At the r2SCAN+rVV10 level, tetragonal RuO$_2$(110) on a cubic ZrN(100) substrate shows a work of separation of 3.91 J/m², a shortest distance across of 2.11 Å and a contact potential of 3.42 eV.
According to HSE06 + SOC, the GaP/Al$_x$Ga$_{1-x}$P (x = 0.6875) heterojunction grown on GaP(110) has an electron barrier from the first layer into the second of -0.417 eV, a hole barrier from the first layer into the second of 0.394 eV, a calculated first layer's gap of 2.218 eV and a calculated second layer's gap of 2.195 eV.
According to r2SCAN+rVV10 with HSE06 band edges, PtTeSe on WSe2 (remark: this method failed a lab check: barrier for holes) has a hole barrier from the lower sheet into the upper of 0.329 eV.
At the DFT-r2SCAN level, Sc5Si3 on Ge(110) shows an interface energy of -0.59 J/m².
According to DFT-HSE06, Te replacing As at the interface between Al$_{0.25}$Ga$_{0.75}$As and the GaAs(001) substrate (1.56×10¹⁴ per cm²) has an energy relative to the main interface site (in place of As, in the interior of GaAs) of 0.00 eV, an energy relative to the main interface site (in place of As, in the fourth atomic layer of GaAs) of 0.00 eV, an energy relative to the main interface site (in place of As, in the second atomic layer of GaAs) of 0.00 eV and an energy relative to the main interface site (in place of As, in the interior of Al0.25Ga0.75As) of 0.01 eV.
At the r2SCAN+rVV10 level, rhombohedral Bi$_3$Se$_4$(0001) on a rhombohedral ZnSnF$_6$(01$\bar{1}$2) substrate (remark: this method failed a lab check: work of separation) shows a work of separation of 0.23 J/m².
At the r2SCAN+rVV10 level, hexagonal MoP(10$\bar{1}$1) on a rhombohedral RbSmSe$_2$(10$\bar{1}$4) substrate shows a shortest distance across of 2.65 Å and an interface dipole of 1.33 eV.
At the DFT-r2SCAN level, the Pd host with Rh solute at T = 900 K shows a free energy of segregation to grain boundaries of -0.111 eV, a segregation energy at the deepest site of -0.174 eV and a volume added per dissolved atom of -1.306 Å³.
At the r2SCAN+rVV10 level, tetragonal TiH$_2$(112) on a monoclinic Ga$_2$O$_3$(100) substrate shows a shortest distance across of 2.01 Å and an interface dipole of -0.69 eV.
According to r2SCAN+rVV10 with HSE06 band edges, P-6m2 TaN(10-11) on I-42d CaGeN2(110) (remark: this method failed a lab check: a barrier's change between two metals on one substrate) has an electron barrier of 1.31 eV and a hole barrier of 2.70 eV.
At the r2SCAN+rVV10 level, Fm-3m LaTe(100) on Fm-3m Co(111) shows a work of separation of 1.97 J/m², a shortest distance across of 2.61 Å and a contact potential of -2.12 eV.
According to r2SCAN+rVV10 with HSE06 band edges, P42/mnm TiO2(100) on Pnma GeSe(100) has a valence offset (film less substrate) of -2.74 eV and a conduction offset (film less substrate) of -0.70 eV.
According to r2SCAN+rVV10, monolayer MoSe2 on Td-MoTe2 has a unrelaxed work of separation of 0.274 J/m², a spacing of 3.499 Å, a work function of the contact of 4.721 eV and a change of vacuum level on adding the sheet of 0.061 eV.
According to HSE06 + SOC, the Hg$_{0.3125}$Zn$_{0.4375}$Cd$_{0.25}$S/ZnS$_{1-x}$Te$_x$ (x = 0.375) heterojunction grown on ZnSe(001) has an electron barrier from the first layer into the second of 1.035 eV, a hole barrier from the first layer into the second of -0.839 eV, a calculated first layer's gap of 1.835 eV and a calculated second layer's gap of 2.031 eV.
According to r2SCAN+rVV10, cubic CeO$_2$(111) on a hexagonal InGaO$_3$(0001) substrate has a work of separation of 1.28 J/m², a shortest distance across of 1.87 Å and an interface dipole of -0.43 eV.
According to r2SCAN+rVV10 with HSE06 band edges, cubic InP(110) covered by cubic MgTe$_2$(110) has a valence offset (film less substrate) of -0.01 eV and a conduction offset (film less substrate) of 0.35 eV.
According to DFT-r2SCAN, arsenic in gold has a slope of the stacking-fault energy of -5.229 mJ/m² per at.%, a stacking-fault energy of the pure metal of 32.428 mJ/m² and a volume added per dissolved atom of 2.737 Å³.
According to r2SCAN+rVV10 with HSE06 band edges, hexagonal ZnO(11$\bar{2}$0) contacted by tetragonal Hf$_3$Ge(100) (remark: this method failed a lab check: a barrier's change between two metals on one substrate) has an electron barrier of 0.02 eV and a hole barrier of 2.50 eV.
According to r2SCAN+rVV10, cubic VIr$_3$(110) on a tetragonal ScVO$_4$(101) substrate has a shortest distance across of 1.89 Å and an interface dipole of 0.67 eV.
At the DFT-r2SCAN level, a Pt$_2$Si contact to Si(110), with Sb segregated at the interface shows an interface energy of 0.62 J/m².
According to r2SCAN+rVV10, Fm-3m Cu(100) on Fd-3m LaRu2(100) has a work of separation of 2.79 J/m², a shortest distance across of 2.42 Å and a contact potential of 0.77 eV.
At the r2SCAN with HSE06 band edges level, a Rh$_2$P contact to AlN(0001) (remark: this method failed its lab check) shows an electron barrier of 2.19 eV and a hole barrier of 3.42 eV.
At the r2SCAN+rVV10 level, the orthorhombic perovskite-structured LaScO$_3$(100)–Al$_3$Sc(111) interface (remark: this method failed a lab check: a work of adhesion's change between two substrates) shows a work of separation of 1.28 J/m², a work of adhesion (at most twice the metal's surface energy) of 1.28 J/m² and a contact angle of 98 degrees.
According to r2SCAN+rVV10, hexagonal HfB$_2$(10$\bar{1}$1) on a cubic GaSb(110) substrate has a shortest distance across of 2.10 Å and an interface dipole of 0.06 eV.
At the r2SCAN+rVV10 level, F-43m AlAs(110) on I4mm BaSrTi2O6(100) [perovskite (110)] shows a work of separation of 1.61 J/m², a shortest distance across of 1.81 Å and an interface dipole of 1.87 eV.
At the r2SCAN with HSE06 band edges level, Na on diamond(001) (remark: this method failed its lab check) shows an electron barrier of 3.90 eV and a hole barrier of 1.39 eV.
According to r2SCAN with HSE06 band edges, an Er$_5$Si$_3$ contact to Si(001), with In segregated at the interface (remark: this method failed its lab check; 4f levels left out) has an electron barrier of 0.26 eV and a hole barrier of 0.86 eV.
According to DFT-r2SCAN, a Gd$_5$Si$_3$ contact to Si(111), with P segregated at the interface has an interface energy of -0.52 J/m².
According to r2SCAN+rVV10 with HSE06 band edges, tetragonal Si$_3$Ge(112) [diamond structure (110)] contacted by cubic NbIr$_3$(110) (remark: this method failed a lab check: a barrier's change between two metals on one substrate) has an electron barrier of 0.68 eV and a hole barrier of 0.14 eV.
According to DFT-r2SCAN, crystalline Al$_3$Nb/HfO$_2$, interfacial oxygen 4.5 nm⁻² (remark: a learned potential made the glass; this method failed its lab check) has an effective work function of 3.598 eV.
According to DFT-r2SCAN, a LaSi$_2$ contact to N-terminated diamond(110) has an interface energy of 4.20 J/m².
At the r2SCAN+rVV10 level, the rhombohedral oxyfluoride-structured YOF(0001)–Ru(0001) interface shows a spacing of 2.34 Å.